Computed values

According to LDA, neutral Si_Ge (site 2 of 2) in Sn5Ge2Si5 in P3m1 (36-atom cell) has an electronic density of states near the Fermi level (within about 0.4 eV) of 0.118 states/eV per atom. According to PBEsol, Mo substituting for Mn in MnPt4PdAs in P4/mmm (1 in 4) has a substitution energy E_sub of 0.3 eV. According to r²SCAN, Cd_In in Ni3Sn-type InTi3 (1 in 6) has a substitution energy E_sub of 1.0 eV. According to HSE06, Co_Li in LiMgH3 (lithium magnesium hydride) in R-3 (1 in 8) has a calculated largest energy gap near the Fermi level of 3.243 eV, a calculated E_gap (HOMO-LUMO) of 3.243 eV, a net magnetic moment of the simulation cell (spin only) of 2 μB and a maximum local spin moment of 1.797 μB. At the r2SCAN+SOC level, the (11-20) surface of HgZn3S3Te in P3m1 (8.0 Å film) (remark: doubtful: it includes the strain energy of another functional's geometry) shows a surface energy of 0.2 J/m^2. According to PBEsol, the Ti-Ir-Pt compound TiIrPt in P63/mmc (remark: without LO-TO splitting) has a highest phonon wavenumber at q = 0 (without LO–TO splitting) of 280 cm⁻¹. At the r²SCAN level, neutral Cs_i in CsMg4As3 (cesium magnesium arsenide) in P4/mmm (32-atom cell, from the pure elements) shows a defect formation energy of 2.6 eV. At the HSE12s level, the (100) surface of Mg4CuZn in I422 (13.1 Å film) shows an E_vac − E_F of 3.5 eV. At the r²SCAN level, the (11-20) face of Mo-Rh-Co compound MoRhCo2 in P3m1 (4.0 Å film) shows an electronic density of states near the Fermi level (within about 0.2 eV) of 0.813 states/eV per atom, a spin polarisation near the Fermi level of -28.81 % and a maximum local spin moment of 2.188 μB. At the r²SCAN level, the (100) surface of AlSnS2 in I4/mcm (3.9 Å film) shows a mean distance to the closest neighbouring atom of 2.423 Å, a slab thickness between the outermost nuclei of 2.155 Å and a minimum distance between any two atoms of 2.279 Å. According to HSE06, the V-Rh compound V3Rh2 in I4/mmm has a calculated bandgap of 0.0 eV. According to PBEsol, Ru_Rh (next to 6 Al and 3 U) in U-Rh-Al compound URhAl in P-62m (16.7% Ru) has a cell parameter a of 6.670 Å, a c-axis lattice parameter of 4.170 Å, an average distance from the dopant site to its 9 nearest neighbors of 2.679 Å and a change in cell volume per atom of -0.336 %.